DFT results

Calculations on BaScAuTe3 [No. 63] ((001) biaxial strain, ε = -1.6%) with r²SCAN yield a mean atomic volume of 30.0 A^3/atom.

With r²SCAN, we obtain for BaCa3Sn2Sb4 [No. 5] (under an applied pressure of 4 GPa) a computed bandgap of 0.00 eV.